Formula & Symmetry & System & Functional & Remark & Result \\
\hline
Ti4FeNi3 & P4/mmm & on the lattice of Ti4FePd3 & r2SCAN meta-GGA & - & density of states within about 0.2 eV of the Fermi level 1.151 states/eV per atom \\
CaYLi2In2 & P-3m1, #164 & - & r2SCAN+SOC & - & density of states within about 0.2 eV of the Fermi level 0.584 states/eV per atom \\
TaWCr2C4 & C2/m, #12 & cell parameters taken from TaWV2C4 & HSE06 hybrid DFT & - & density of states within about 0.2 eV of the Fermi level 0.194 states/eV per atom; spin polarisation near the Fermi level -35.61 %; largest spin moment on one atom 2.479 μB \\
LaNi2Ge & Cmcm & -0.8% biaxial strain in the (001) plane & r2SCAN meta-GGA & - & density of states within about 0.2 eV of the Fermi level 0.728 states/eV per atom; energy relative to the unstrained cell 0.989 meV/atom; mean in-plane stress, positive in tension -1.157 GPa \\
AuAg2Se2 & C2/m, #12 & cell parameters taken from AuAg2S2 & DFT (PBEsol) & - & density of states within about 0.2 eV of the Fermi level 0.425 states/eV per atom \\
Cu3Ga & Pm-3m, #221 & - & vdW-DF3-opt1 & - & density of states within about 0.2 eV of the Fermi level 0.290 states/eV per atom; mean Fermi velocity 10.82 10⁵ m/s \\
Ti4PtCu3 & Pmm2, #25 & - & DFT (PBEsol) & - & density of states within about 0.2 eV of the Fermi level 0.598 states/eV per atom \\
HfNbPtS6 & P3m1, #156 & - & HSE06+D3(BJ) & - & density of states within about 0.2 eV of the Fermi level 0.184 states/eV per atom \\
V4TiC5 & R-3m & +2% biaxial strain in the (0001) plane & HSE06 hybrid DFT & - & density of states within about 0.2 eV of the Fermi level 0.232 states/eV per atom; energy relative to the unstrained cell 15.86 meV/atom; mean in-plane stress, positive in tension 13.74 GPa \\
HfV2In & P4/mmm, #123 & - & DFT (PBEsol) & not the ground state; doubtful & density of states within about 0.2 eV of the Fermi level 1.424 states/eV per atom; mean Fermi velocity 2.031 10⁵ m/s; shear modulus (Hill average) 47.72 GPa; Young's modulus (Hill average) 128.7 GPa; elastic constant C11 175.1 GPa; elastic constant C12 139.0 GPa \\
InGeP & P63mc, #186 & (11-20) biaxial strain, ε∥ = -4.5%, ε⊥ = 0 & r2SCAN meta-GGA & - & density of states within about 0.2 eV of the Fermi level 0.387 states/eV per atom \\
Nb4Zn & Fmmm, #69 & - & BLYP & - & density of states within about 0.2 eV of the Fermi level 0.957 states/eV per atom \\
Fe5Te4 & I4/m, #87 & - & DFT (PBEsol) & - & density of states within about 0.2 eV of the Fermi level 0.814 states/eV per atom; spin polarisation near the Fermi level -21.99 %; largest spin moment on one atom 2.312 μB \\
CrRuFe2 & P4/mmm, #123 & [110] axis strained uniaxially by +1.6% & BEEF-vdW & doubtful & density of states within about 0.2 eV of the Fermi level 1.206 states/eV per atom; mean Fermi velocity 3.053 10⁵ m/s; spin polarisation near the Fermi level -25.11 %; largest spin moment on one atom 2.196 μB; energy relative to the unstrained cell 2.325 meV/atom; uniaxial stress, positive in tension 3.686 GPa \\
MoNbRu4Co2 & Pmm2 & - & r2SCAN meta-GGA & - & density of states within about 0.2 eV of the Fermi level 0.888 states/eV per atom \\
β-W & - & - & r2SCAN+SOC & - & density of states within about 0.2 eV of the Fermi level 0.313 states/eV per atom \\
TiMnCrO6 & P312 & +1.2% shear strain between [0001] and [1-100] & DFT (PBEsol) & not the ground state & density of states within about 0.2 eV of the Fermi level 0.431 states/eV per atom; spin polarisation near the Fermi level 99.89 %; largest spin moment on one atom 2.633 μB; energy relative to the unstrained cell 0.631 meV/atom; shear stress 1.791 GPa \\
Ca4AgSnN2 & Amm2, #38 & +2.4% uniaxial deformation along [001], cell otherwise fixed & r2SCAN meta-GGA & - & density of states within about 0.2 eV of the Fermi level 0.254 states/eV per atom; energy relative to the unstrained cell 2.712 meV/atom; uniaxial stress, positive in tension 1.744 GPa \\
ZrCo2In & Fm-3m, #225 & - & r2SCAN meta-GGA & - & density of states within about 0.2 eV of the Fermi level 0.584 states/eV per atom; mean Fermi velocity 3.198 10⁵ m/s; spin polarisation near the Fermi level 5.21 %; shear modulus (Hill average) 80.84 GPa; Young's modulus (Hill average) 204.2 GPa; elastic constant C11 235.1 GPa \\
CaMgNiGa2 & P4/mmm, #123 & at p = 1.5 GPa & OFR2 & - & density of states within about 0.2 eV of the Fermi level 0.471 states/eV per atom \\
ordered In2BiSe0.5S0.5 & I-4m2, #119 & - & r2SCAN+D3(BJ) & - & density of states within about 0.2 eV of the Fermi level 0.276 states/eV per atom \\
delta-WN & P-6m2, #187 & [0001] axis strained uniaxially by +1.5% & HSE06 hybrid DFT & - & density of states within about 0.2 eV of the Fermi level 0.439 states/eV per atom; mean Fermi velocity 8.297 10⁵ m/s; energy relative to the unstrained cell 3.623 meV/atom; uniaxial stress, positive in tension 7.254 GPa \\
ZrFeC2 & P4/nmm, #129 & - & DFT (PBEsol) & - & density of states within about 0.2 eV of the Fermi level 0.373 states/eV per atom; shear modulus (Hill average) 131.7 GPa; Young's modulus (Hill average) 340.0 GPa; elastic constant C11 437.2 GPa; elastic constant C12 165.8 GPa; elastic constant C13 176.3 GPa \\
MoNi5 & P-62m, #189 & - & DFT (PBEsol) & - & density of states within about 0.2 eV of the Fermi level 1.147 states/eV per atom \\
InLaS2 & R-3m, #166 & - & OFR2 & - & density of states within about 0.2 eV of the Fermi level 0.411 states/eV per atom; mean Fermi velocity 5.030 10⁵ m/s \\
SrMg2Zn2 & I4/mmm, #139 & - & MS-PBEl & - & density of states within about 0.2 eV of the Fermi level 0.582 states/eV per atom \\
ordered Hf1.5Zr2.5Zn & Amm2, #38 & - & DFT (PBEsol) & - & density of states within about 0.2 eV of the Fermi level 1.087 states/eV per atom \\
Ru3Mo4 & I4/mmm, #139 & cell parameters taken from W3Mo4 & r2SCAN+D3(BJ)-ATM+SOC & - & density of states within about 0.2 eV of the Fermi level 1.159 states/eV per atom \\
Ag2AuSb4 & C2/m, #12 & - & TM & - & density of states within about 0.2 eV of the Fermi level 0.521 states/eV per atom \\
CdIn7 & Fm-3m, #225 & - & TPSS & doubtful & density of states within about 0.2 eV of the Fermi level 0.371 states/eV per atom \\
TaPt2 & Fd-3m, #227 & cell parameters taken from TaCo2 & OFR2 & - & density of states within about 0.2 eV of the Fermi level 0.662 states/eV per atom \\
NbCo2Si & Fm-3m & - & r2SCAN meta-GGA & - & density of states within about 0.2 eV of the Fermi level 0.346 states/eV per atom; mean Fermi velocity 4.390 10⁵ m/s; spin polarisation near the Fermi level 77.09 %; largest spin moment on one atom 1.396 μB \\